Relaxed structures from a DFT study of a Ga dangling bond (backed by three N) near the interface of Al2SiO5 on GaN(0001)

They can include metastable forms and reference structures, such as a clean host or a free molecule. Learned potentials proposed many of the starting structures, and made any amorphous part.

A reaction's end (Al30Ga75H4N75O76Si15), relaxed in r2SCAN:
275
Lattice="11.4785 0 0 -0.4415 11.47 0 0.5053 -0.5656 23.5528" pbc="T T T"
N 3.594 0.915 0.031
N 7.243 8.601 0.032
N 0.999 10.126 0.042
N 0.477 1.656 0.067
N 2.705 3.956 0.088
N 8.084 5.545 0.074
N 10.29 7.84 0.063
N 9.388 10.865 0.075
Ga 8.465 0.716 0.505
Ga 5.389 1.492 0.501
Ga 3.644 7.522 0.549
Ga 7.577 3.729 0.559
Ga 4.52 4.508 0.581
Ga 1.429 5.288 0.64
Ga 9.881 6 0.62
Ga 6.704 6.821 0.623
Ga 5.854 9.821 0.568
Ga 2.823 10.545 0.599
Ga 2.253 2.184 0.695
Ga 10.699 2.994 0.666
Ga 0.592 8.321 0.664
Ga 8.94 9.073 0.722
Ga -0.325 11.37 0.723
N 8.48 0.673 2.483
N 5.405 1.433 2.479
N 7.606 3.727 2.522
N 3.625 7.545 2.54
N 5.855 9.864 2.53
N 2.302 2.178 2.617
N 10.7 2.966 2.604
N 4.521 4.485 2.552
N 1.436 5.281 2.588
N 9.834 6.025 2.574
N 6.733 6.796 2.579
N 0.571 8.317 2.594
N 8.955 9.084 2.637
N 2.766 10.601 2.558
N -0.336 11.362 2.637
Ga 6.723 0.17 3.171
Ga 3.653 0.908 3.2
Ga 8.918 2.451 3.181
Ga 5.841 3.214 3.169
Ga 2.761 3.983 3.201
Ga 11.151 4.755 3.226
Ga 8.054 5.513 3.19
Ga 4.957 6.274 3.178
Ga 1.894 7.048 3.245
Ga 10.282 7.802 3.24
Ga 7.166 8.578 3.213
Ga 4.089 9.324 3.186
Ga 1.012 10.098 3.245
Ga 9.36 10.879 3.231
Ga 0.539 1.683 3.258
N 6.73 0.157 5.13
N 8.934 2.44 5.136
N 5.842 3.209 5.127
N 8.058 5.504 5.146
N 4.959 6.273 5.137
N 4.084 9.329 5.148
N 3.64 0.908 5.157
N 0.549 1.672 5.199
N 2.753 3.971 5.158
N 11.154 4.742 5.169
N 1.88 7.045 5.189
N 10.279 7.808 5.184
N 7.17 8.572 5.161
N 0.998 10.098 5.189
N 9.377 10.865 5.173
Ga 11.583 -0.115 5.841
Ga 8.493 0.66 5.797
Ga 5.403 1.428 5.776
Ga 2.321 2.188 5.813
Ga 10.7 2.956 5.789
Ga 7.609 3.715 5.769
Ga 4.52 4.494 5.775
Ga 1.442 5.254 5.804
Ga 9.827 6.02 5.793
Ga 6.721 6.781 5.781
Ga 3.656 7.548 5.81
Ga 0.563 8.321 5.844
Ga 8.936 9.075 5.813
Ga 5.843 9.841 5.801
Ga 2.766 10.593 5.826
N 8.507 0.647 7.741
N 5.389 1.426 7.721
N 10.713 2.951 7.737
N 7.61 3.699 7.726
N 4.511 4.494 7.728
N 9.837 6.014 7.736
N 6.72 6.771 7.73
N 11.578 -0.127 7.802
N 2.314 2.181 7.781
N 1.445 5.256 7.753
N 3.659 7.538 7.758
N 0.575 8.333 7.795
N 8.943 9.06 7.757
N 5.843 9.836 7.752
N 2.759 10.584 7.789
Ga 6.728 0.162 8.348
Ga 5.819 3.213 8.34
Ga 8.06 5.504 8.314
Ga 3.645 0.892 8.402
Ga 0.532 1.664 8.398
Ga 8.955 2.428 8.354
Ga 2.761 3.982 8.391
Ga 11.16 4.736 8.362
Ga 4.965 6.261 8.416
Ga 1.898 7.041 8.405
Ga 10.277 7.805 8.414
Ga 7.18 8.553 8.409
Ga 4.088 9.305 8.442
Ga 1.001 10.11 8.487
Ga 9.359 10.821 8.463
N 6.716 0.191 10.275
N 8.97 2.44 10.313
N 5.796 3.216 10.287
N 11.181 4.717 10.318
N 8.074 5.484 10.255
N 1.921 7.035 10.343
N 10.332 7.762 10.344
N 7.154 8.525 10.337
N 3.634 0.886 10.368
N 0.52 1.661 10.365
N 2.751 3.981 10.364
N 4.967 6.228 10.387
N 4.082 9.281 10.4
N 9.324 10.821 10.414
N 0.996 10.142 10.508
Ga 7.592 3.698 10.761
Ga 9.837 6.005 10.847
Ga 8.466 0.654 10.94
Ga 5.393 1.419 10.917
Ga 2.297 2.178 10.877
Ga 1.445 5.282 10.947
Ga 6.752 6.751 10.906
Ga 5.876 9.839 10.909
Ga 11.48 -0.105 11.049
Ga 10.712 2.967 10.966
Ga 4.509 4.478 11.032
Ga 0.586 8.296 10.967
Ga 3.664 7.504 11.118
Ga 2.828 10.572 11.125
Ga 8.933 8.934 11.379
O 7.529 3.625 12.627
O 6.03 10.301 12.629
O 9.741 5.535 12.699
O 6.921 6.302 12.737
O 8.348 1.04 12.816
O 5.405 1.758 12.788
O 2.254 2.108 12.751
O 1.013 8.197 12.796
O 11.113 0.394 12.91
O 11.111 3.148 12.895
O 4.201 4.18 12.92
O 1.19 5.48 12.862
O 3.597 7.087 12.911
O 3.366 10.537 12.894
Al 8.129 5.099 13.331
Al 7.047 2.098 13.408
Al 0.644 1.782 13.508
Al 11.17 4.824 13.469
H 8.554 7.553 13.47
Al 3.866 2.285 13.607
Al 2.145 6.709 13.779
Al 9.545 0.242 13.874
Si 6.454 10.081 14.124
O 8.138 10.195 14.095
Si 0.615 8.895 14.205
Al 6.413 7.046 14.282
Si 4.289 4.817 14.445
O 8.309 7.392 14.434
O 1.413 10.263 14.444
Si 2.935 10.867 14.394
O 10.579 9.133 14.511
O 3.476 0.966 14.702
O 5.985 8.638 14.672
O 5.572 5.651 14.872
O 8.499 4.698 14.968
Al 8.973 8.945 14.99
O 7.106 2.417 15.061
O 4.104 3.305 15.138
O 2.951 5.557 15.089
O 1.124 7.574 15.105
O 6.436 -0.267 15.162
O 0.781 1.741 15.187
O 11.091 5.281 15.23
O 9.727 0.782 15.48
O 3.573 10.319 15.866
Si 9.658 4.836 16.009
Al 0.079 6.778 16.454
Al 1.032 0.818 16.562
Si 6.641 2.454 16.556
O 8.692 9.293 16.585
Al 5.602 -0.345 16.677
Al 3.59 2.411 16.715
O 5.278 1.539 16.828
O 10.039 3.407 16.756
O 1.759 3.548 16.891
O 0.743 10.573 16.86
Al 9.467 1.474 16.996
Al 2.78 5.068 16.953
O 9.65 6.173 16.962
O 6.572 3.906 17.204
O 2.649 0.996 17.311
O 1.454 6.198 17.411
O 11.143 8.158 17.448
Al 2.642 10.665 17.403
O 7.737 1.609 17.497
Al 11.685 3.281 17.591
O 3.883 6.62 17.679
O 6.709 6.817 17.715
O 11.274 1.431 17.838
O 3.974 3.884 17.756
O 6.51 10.155 17.797
Si 0.378 9.447 17.987
Si 8.121 9.756 17.969
O 2.013 9.077 18.206
O 4.187 10.842 18.241
Al 8.409 6.764 18.284
O 9.303 -0.228 18.355
Al 2.407 7.34 18.449
Si 5.313 6.911 18.51
Al 5.535 4.075 18.591
O 8.38 8.462 18.928
O 11.286 4.143 19.039
Al 5.399 10.077 19.243
O 11.233 10.258 19.2
Al 10.74 0.218 19.258
O 9.175 2.551 19.343
O 8.811 5.316 19.28
O 4.944 8.312 19.265
Al 7.553 1.726 19.374
O 5.386 5.593 19.53
O 6.213 2.822 19.629
Si 9.765 4.087 19.615
O 7.043 0.104 19.997
O 2.068 6.95 20.048
O 10.696 0.93 20.917
O 5.341 10.011 21.099
O 10.16 3.791 21.237
O 1.752 -0.38 21.304
O 7.712 2.013 21.317
O 1.43 2.564 21.312
O 2.332 4.721 21.314
O 9.393 7.297 21.298
O 6.355 7.496 21.336
O 8.036 9.867 21.343
O 4.627 2.626 21.406
O 0.234 8.641 21.444
O 2.927 9.026 21.363
Si 6.261 2.942 21.5
O 6.711 4.487 21.491
Al 5.676 5.874 21.504
O 0.283 6.013 21.47
Si 2.425 6.35 21.495
O 4.057 6.67 21.498
Al 4.608 8.425 21.545
Si 6.743 10.801 21.49
Al 9.463 2.147 21.577
Al 0.477 4.227 21.603
Al 7.934 8.143 21.677
Al 0.848 0.988 21.766
Al 3.064 3.202 21.794
Si 1.522 9.582 21.821
Si 10.877 7.308 21.86
H 4.048 0.347 22.563
H 8.547 4.995 22.606
H 9.898 10.223 22.609
N 7.18 -0.342 23.259
N 6.329 2.685 23.407
N 2.321 6.514 23.372
N 9.478 1.93 23.452
N 11.698 4.16 23.524
N 5.482 5.71 23.526
N 4.633 8.726 23.501

A reaction's end (Al30Ga75H4N75O76Si15), relaxed in r2SCAN:
275
Lattice="11.4785 0 0 -0.4415 11.47 0 0.5053 -0.5656 23.5528" pbc="T T T"
N 3.588 0.924 0.031
N 7.239 8.607 0.043
N 0.996 10.136 0.04
N 0.469 1.664 0.061
N 2.697 3.964 0.087
N 8.076 5.554 0.077
N 10.284 7.847 0.064
N 9.383 10.872 0.077
Ga 8.46 0.726 0.499
Ga 5.386 1.496 0.498
Ga 3.639 7.535 0.539
Ga 10.688 3.004 0.65
Ga 7.572 3.734 0.55
Ga 4.509 4.517 0.582
Ga 1.419 5.296 0.632
Ga 9.877 6.005 0.612
Ga 6.697 6.827 0.624
Ga 5.849 9.833 0.563
Ga 2.82 10.555 0.592
Ga 2.245 2.193 0.69
Ga 0.587 8.332 0.657
Ga 8.937 9.081 0.723
Ga -0.329 11.379 0.719
N 8.473 0.688 2.482
N 5.398 1.446 2.479
N 7.6 3.741 2.517
N 3.618 7.561 2.535
N 5.849 9.88 2.529
N 2.294 2.192 2.615
N 10.692 2.979 2.595
N 4.512 4.498 2.553
N 1.429 5.295 2.583
N 9.828 6.039 2.57
N 6.725 6.81 2.582
N 0.564 8.332 2.59
N 8.949 9.099 2.639
N 2.759 10.617 2.555
N -0.343 11.378 2.636
Ga 6.717 0.187 3.17
Ga 3.647 0.924 3.197
Ga 8.912 2.468 3.175
Ga 5.835 3.229 3.163
Ga 2.752 3.997 3.196
Ga 11.144 4.767 3.216
Ga 8.048 5.526 3.182
Ga 4.948 6.288 3.173
Ga 1.887 7.062 3.235
Ga 10.276 7.816 3.232
Ga 7.158 8.593 3.206
Ga 4.082 9.34 3.178
Ga 1.006 10.114 3.237
Ga 9.352 10.897 3.226
Ga 0.53 1.7 3.252
N 6.723 0.182 5.133
N 8.926 2.463 5.133
N 5.836 3.23 5.124
N 8.05 5.525 5.141
N 4.949 6.29 5.133
N 4.074 9.351 5.143
N 3.633 0.93 5.156
N 0.54 1.694 5.198
N 2.745 3.988 5.155
N 11.146 4.759 5.162
N 1.871 7.062 5.181
N 10.271 7.829 5.18
N 7.159 8.594 5.159
N 0.991 10.121 5.186
N 9.367 10.89 5.172
Ga 11.576 -0.091 5.832
Ga 8.485 0.69 5.795
Ga 5.394 1.455 5.779
Ga 2.314 2.208 5.813
Ga 10.689 2.977 5.789
Ga 7.6 3.737 5.767
Ga 4.513 4.51 5.772
Ga 1.434 5.271 5.797
Ga 9.82 6.036 5.779
Ga 6.71 6.8 5.769
Ga 3.646 7.567 5.797
Ga 0.559 8.341 5.829
Ga 8.927 9.099 5.797
Ga 5.832 9.866 5.789
Ga 2.758 10.618 5.821
N 8.498 0.687 7.745
N 5.383 1.462 7.727
N 10.697 2.977 7.74
N 7.602 3.733 7.722
N 4.504 4.511 7.726
N 1.437 5.274 7.745
N 9.832 6.038 7.722
N 6.705 6.797 7.72
N 3.646 7.563 7.744
N 5.827 9.869 7.744
N 11.568 -0.097 7.798
N 2.306 2.203 7.783
N 0.57 8.357 7.784
N 8.932 9.093 7.751
N 2.749 10.614 7.787
Ga 6.717 0.196 8.345
Ga 8.052 5.534 8.31
Ga 3.642 0.921 8.412
Ga 0.524 1.696 8.396
Ga 8.936 2.474 8.376
Ga 5.822 3.248 8.363
Ga 2.754 4.004 8.395
Ga 11.153 4.759 8.361
Ga 4.945 6.28 8.402
Ga 1.891 7.057 8.394
Ga 10.275 7.824 8.367
Ga 7.155 8.58 8.363
Ga 4.071 9.327 8.429
Ga 9.35 10.866 8.428
Ga 0.992 10.137 8.476
N 8.074 5.548 10.238
N 6.711 0.226 10.269
N 8.948 2.49 10.338
N 5.814 3.265 10.311
N 11.168 4.755 10.313
N 1.898 7.053 10.328
N 10.307 7.813 10.305
N 7.144 8.568 10.304
N 3.638 0.913 10.384
N 0.502 1.691 10.362
N 2.742 4.004 10.365
N 4.938 6.259 10.361
N 4.071 9.298 10.382
N 9.309 10.855 10.41
N 0.98 10.169 10.493
Ga 5.403 1.465 10.939
Ga 2.287 2.204 10.888
Ga 7.597 3.794 10.853
Ga 9.831 6.04 10.857
Ga 6.716 6.778 10.892
Ga 5.845 9.883 10.899
Ga 8.438 0.713 10.965
Ga 10.698 3.005 10.981
Ga 4.501 4.507 11.048
Ga 1.433 5.299 10.964
Ga 0.583 8.321 10.95
Ga 8.909 9.016 11.012
Ga 11.486 -0.065 11.053
Ga 3.641 7.523 11.118
Ga 2.817 10.589 11.12
H 9.018 8.647 12.49
O 6.011 10.352 12.608
O 7.569 3.833 12.702
O 9.791 5.677 12.705
O 6.836 6.409 12.68
O 8.347 1.088 12.835
O 5.453 1.817 12.799
O 2.233 2.092 12.751
O 0.96 8.18 12.762
O 11.086 0.374 12.908
O 11.099 3.159 12.888
O 4.16 4.164 12.919
O 1.185 5.455 12.867
O 3.57 7.078 12.898
O 3.307 10.431 12.887
Al 7.109 2.264 13.411
Al 0.615 1.78 13.518
Al 11.138 4.835 13.492
Al 8.188 5.432 13.507
Al 3.865 2.241 13.606
Al 2.152 6.661 13.795
Al 9.504 0.185 13.888
O 8.137 10.095 14.014
Si 6.45 10.084 14.097
Si 0.551 8.826 14.189
Al 6.348 7.048 14.284
O 1.33 10.213 14.442
Si 2.872 10.796 14.38
Si 4.277 4.767 14.452
O 10.492 8.89 14.481
O 3.462 0.894 14.647
O 8.124 7.039 14.62
O 5.938 8.656 14.627
O 8.752 4.481 14.88
O 5.56 5.602 14.851
Al 8.833 8.636 14.852
O 7.108 2.409 15.082
O 4.087 3.253 15.139
O 2.949 5.517 15.105
O 1.156 7.547 15.089
O 6.473 -0.273 15.159
O 0.786 1.732 15.192
O 11.193 5.25 15.27
O 9.726 0.756 15.468
O 3.551 10.278 15.844
Si 9.76 4.759 16.033
Al 0.096 6.76 16.439
O 8.624 9.238 16.424
Al 5.611 -0.368 16.65
Al 1.061 0.828 16.575
Si 6.671 2.446 16.577
O 5.304 1.528 16.842
Al 3.626 2.407 16.753
O 10.104 3.371 16.857
O 0.757 10.582 16.878
Al 9.491 1.376 17.012
O 1.772 3.519 16.971
Al 2.78 5.053 16.97
O 9.693 6.117 16.96
O 6.609 3.899 17.222
O 2.687 0.984 17.303
O 1.461 6.188 17.424
O 11.153 8.154 17.408
Al 2.654 10.642 17.393
O 7.772 1.61 17.525
Al 11.714 3.248 17.704
O 3.89 6.619 17.693
O 6.709 6.791 17.731
O 4.008 3.893 17.752
Si 8.143 9.708 17.836
O 6.53 10.138 17.758
O 11.308 1.396 17.884
Si 0.387 9.429 17.976
O 9.363 -0.273 18.237
Al 8.429 6.741 18.23
O 2.022 9.063 18.198
O 4.209 10.813 18.216
Si 5.319 6.906 18.523
Al 2.41 7.332 18.452
Al 5.562 4.087 18.596
O 8.438 8.451 18.829
O 11.314 4.109 19.162
Al 5.441 10.07 19.218
O 11.24 10.201 19.214
Al 10.747 0.156 19.256
O 8.82 5.313 19.274
O 4.964 8.311 19.278
Al 7.539 1.727 19.383
O 9.163 2.544 19.44
O 6.199 2.818 19.638
O 5.383 5.591 19.55
Si 9.756 4.091 19.661
O 7.09 0.08 19.963
O 2.066 6.961 20.055
O 10.681 0.902 20.908
O 5.35 10.026 21.084
O 1.745 -0.372 21.301
O 7.666 1.973 21.342
O 1.416 2.566 21.306
O 10.118 3.812 21.29
O 2.329 4.724 21.308
O 9.389 7.301 21.298
O 6.356 7.496 21.344
O 8.043 9.857 21.342
O 4.61 2.609 21.415
O 2.93 9.044 21.36
Al 9.435 2.141 21.543
Si 6.241 2.932 21.512
O 6.699 4.476 21.499
Al 5.672 5.873 21.505
O 0.278 6.02 21.469
Si 2.424 6.353 21.497
O 4.055 6.679 21.502
Al 4.61 8.437 21.526
O 0.233 8.646 21.451
Si 6.756 10.803 21.479
Al 0.46 4.231 21.57
Al 7.932 8.139 21.693
Al 0.831 0.99 21.759
Al 3.05 3.203 21.793
Si 1.521 9.591 21.816
Si 10.874 7.314 21.858
H 4.044 0.36 22.563
H 8.543 5 22.61
H 9.892 10.229 22.611
N 7.18 -0.341 23.254
N 9.468 1.933 23.435
N 6.316 2.692 23.419
N 2.316 6.522 23.371
N 11.694 4.169 23.513
N 5.476 5.716 23.529
N 4.631 8.738 23.494

A reaction's end (Al30Ga75H4N75O76Si15), relaxed in r2SCAN:
275
Lattice="11.4785 0 0 -0.4415 11.47 0 0.5053 -0.5656 23.5528" pbc="T T T"
N 3.586 0.926 0.029
N 7.238 8.609 0.043
N 0.994 10.137 0.039
N 0.467 1.665 0.062
N 2.695 3.966 0.085
N 8.075 5.555 0.077
N 10.283 7.848 0.063
N 9.381 10.873 0.078
Ga 8.457 0.725 0.501
Ga 5.383 1.497 0.496
Ga 3.638 7.536 0.538
Ga 7.571 3.736 0.551
Ga 4.508 4.519 0.58
Ga 1.417 5.297 0.631
Ga 9.876 6.007 0.613
Ga 6.696 6.829 0.625
Ga 5.848 9.834 0.564
Ga 2.817 10.556 0.592
Ga 2.243 2.195 0.69
Ga 10.686 3.006 0.651
Ga 0.585 8.332 0.658
Ga 8.936 9.082 0.725
Ga -0.332 11.38 0.72
N 8.469 0.688 2.482
N 5.393 1.447 2.476
N 7.596 3.742 2.516
N 3.615 7.562 2.533
N 5.846 9.881 2.529
N 2.289 2.192 2.614
N 10.688 2.98 2.595
N 4.508 4.5 2.551
N 1.425 5.295 2.582
N 9.826 6.04 2.571
N 6.723 6.813 2.582
N 0.56 8.333 2.591
N 8.946 9.1 2.641
N 2.754 10.618 2.554
N -0.349 11.377 2.637
Ga 6.711 0.189 3.169
Ga 3.642 0.925 3.195
Ga 8.907 2.468 3.175
Ga 5.831 3.23 3.162
Ga 2.749 3.997 3.195
Ga 11.141 4.767 3.217
Ga 8.045 5.528 3.183
Ga 4.946 6.289 3.172
Ga 1.884 7.062 3.233
Ga 10.273 7.817 3.238
Ga 7.155 8.595 3.21
Ga 4.078 9.341 3.177
Ga 1.001 10.115 3.239
Ga 9.347 10.897 3.231
Ga 0.526 1.699 3.253
N 6.713 0.186 5.129
N 8.919 2.464 5.131
N 5.83 3.233 5.121
N 8.047 5.527 5.141
N 4.948 6.291 5.13
N 4.067 9.352 5.141
N 3.625 0.931 5.154
N 0.532 1.689 5.198
N 2.741 3.987 5.154
N 11.142 4.756 5.162
N 1.869 7.06 5.179
N 10.267 7.829 5.187
N 7.156 8.598 5.163
N 0.982 10.121 5.186
N 9.357 10.888 5.178
Ga 11.564 -0.095 5.842
Ga 8.474 0.691 5.797
Ga 5.385 1.458 5.775
Ga 2.304 2.207 5.813
Ga 10.682 2.972 5.789
Ga 7.594 3.74 5.766
Ga 4.508 4.512 5.77
Ga 1.431 5.268 5.795
Ga 9.817 6.033 5.779
Ga 6.709 6.804 5.773
Ga 3.645 7.567 5.792
Ga 0.559 8.34 5.829
Ga 8.922 9.099 5.813
Ga 5.824 9.871 5.791
Ga 2.749 10.62 5.818
N 8.478 0.691 7.742
N 5.364 1.472 7.723
N 10.688 2.966 7.739
N 7.594 3.741 7.72
N 4.497 4.517 7.723
N 1.434 5.268 7.743
N 9.835 6.03 7.725
N 6.708 6.805 7.721
N 3.649 7.562 7.737
N 5.814 9.879 7.742
N 11.547 -0.109 7.807
N 2.29 2.2 7.783
N 0.576 8.35 7.785
N 8.933 9.086 7.775
N 2.732 10.617 7.784
Ga 6.698 0.208 8.34
Ga 8.049 5.542 8.309
Ga 3.627 0.923 8.407
Ga 0.509 1.682 8.404
Ga 8.924 2.477 8.374
Ga 5.814 3.255 8.357
Ga 2.751 3.998 8.393
Ga 11.155 4.743 8.357
Ga 4.951 6.284 8.402
Ga 1.901 7.045 8.387
Ga 10.28 7.817 8.35
Ga 7.149 8.592 8.39
Ga 4.054 9.328 8.416
Ga 0.977 10.135 8.479
Ga 9.318 10.868 8.468
N 8.075 5.571 10.24
N 6.667 0.253 10.268
N 8.926 2.534 10.336
N 5.805 3.278 10.307
N 11.19 4.701 10.309
N 1.961 7.011 10.321
N 10.515 7.635 10.284
N 7.032 8.601 10.3
N 3.619 0.916 10.381
N 0.493 1.661 10.37
N 2.745 3.988 10.363
N 4.957 6.247 10.36
N 3.996 9.303 10.376
N 9.239 10.928 10.414
N 0.954 10.161 10.51
H 9.882 8.259 10.81
Ga 5.743 9.916 10.846
Ga 5.374 1.493 10.931
Ga 2.268 2.197 10.888
Ga 7.576 3.822 10.856
Ga 9.844 5.941 10.867
Ga 6.724 6.811 10.899
Ga 8.4 0.771 10.953
Ga 10.696 2.97 10.984
Ga 4.495 4.511 11.048
Ga 1.443 5.276 10.963
Ga 0.714 8.299 10.962
Ga 11.423 -0.093 11.065
Ga 3.678 7.504 11.118
Ga 2.784 10.611 11.131
Ga 8.497 9.268 11.553
O 6.204 10.241 12.55
O 7.56 3.842 12.707
O 9.797 5.656 12.717
O 6.833 6.408 12.685
O 8.335 1.097 12.843
O 5.447 1.814 12.798
O 2.235 2.089 12.754
O 1.043 8.152 12.778
O 11.083 0.377 12.927
O 11.103 3.149 12.895
O 4.162 4.163 12.921
O 1.197 5.448 12.867
O 3.606 7.064 12.903
O 3.38 10.464 12.885
Al 7.1 2.272 13.413
Al 0.621 1.774 13.523
Al 11.155 4.822 13.499
Al 8.186 5.434 13.514
Al 3.863 2.25 13.608
Al 2.165 6.668 13.784
Al 9.507 0.215 13.9
Si 6.468 10.069 14.102
O 8.162 10.105 14.079
Si 0.581 8.818 14.185
Al 6.348 7.052 14.286
O 10.512 8.866 14.422
O 1.358 10.212 14.407
Si 2.898 10.807 14.376
Si 4.282 4.773 14.452
O 8.129 7.051 14.617
O 5.929 8.659 14.644
O 3.461 0.905 14.655
O 8.742 4.49 14.897
O 5.567 5.603 14.858
Al 8.87 8.627 14.867
O 6.439 -0.261 15.108
O 7.106 2.414 15.083
O 4.091 3.26 15.142
O 2.954 5.521 15.104
O 1.171 7.547 15.101
O 0.793 1.732 15.198
O 11.197 5.247 15.272
O 9.723 0.782 15.481
O 3.562 10.281 15.84
Si 9.763 4.764 16.038
Al 0.109 6.756 16.443
O 8.685 9.225 16.444
Al 5.622 -0.362 16.635
Al 1.07 0.83 16.581
Si 6.673 2.453 16.579
O 5.309 1.529 16.837
Al 3.629 2.408 16.753
O 10.111 3.377 16.866
O 0.768 10.578 16.858
Al 9.498 1.401 17.026
O 1.781 3.519 16.971
Al 2.79 5.055 16.969
O 9.705 6.123 16.963
O 6.613 3.904 17.227
O 2.694 0.983 17.311
O 1.47 6.183 17.43
O 11.17 8.153 17.408
Al 2.669 10.644 17.391
O 7.773 1.613 17.524
Al 0.247 3.253 17.71
O 3.898 6.619 17.69
O 6.72 6.791 17.723
O 6.548 10.144 17.732
O 4.013 3.893 17.755
Si 8.162 9.713 17.838
O 11.319 1.401 17.89
Si 0.401 9.433 17.967
O 9.37 -0.267 18.244
Al 8.437 6.746 18.234
O 2.036 9.067 18.192
O 4.227 10.815 18.205
Si 5.33 6.909 18.515
Al 2.42 7.334 18.452
Al 5.566 4.089 18.6
O 8.434 8.457 18.84
O 11.321 4.11 19.169
Al 5.46 10.073 19.206
O 11.256 10.21 19.203
Al 10.756 0.161 19.258
O 8.826 5.314 19.272
O 4.98 8.317 19.262
Al 7.542 1.727 19.383
O 9.168 2.544 19.43
O 5.391 5.597 19.547
O 6.201 2.817 19.637
Si 9.759 4.09 19.661
O 7.097 0.075 19.955
O 2.067 6.966 20.053
O 10.683 0.904 20.91
O 5.353 10.026 21.076
O 1.744 -0.37 21.301
O 7.668 1.971 21.337
O 1.417 2.568 21.306
O 10.115 3.81 21.29
O 2.329 4.727 21.305
O 9.388 7.302 21.297
O 6.356 7.5 21.344
O 8.045 9.86 21.345
O 4.61 2.613 21.412
O 0.232 8.648 21.449
O 2.929 9.047 21.36
Al 9.437 2.139 21.548
Si 6.241 2.934 21.512
O 6.699 4.477 21.496
Al 5.673 5.877 21.504
O 0.277 6.022 21.467
Si 2.424 6.355 21.495
O 4.056 6.683 21.498
Al 4.61 8.442 21.53
Si 6.757 10.804 21.477
Al 0.459 4.233 21.567
Al 7.932 8.142 21.694
Al 0.832 0.992 21.762
Al 3.05 3.206 21.792
Si 1.519 9.593 21.816
Si 10.873 7.316 21.858
H 4.04 0.36 22.561
H 8.543 5.003 22.61
H 9.889 10.23 22.612
N 7.177 -0.339 23.252
N 9.466 1.934 23.437
N 6.315 2.693 23.415
N 2.315 6.524 23.369
N 11.692 4.17 23.512
N 5.476 5.718 23.527
N 4.63 8.74 23.494
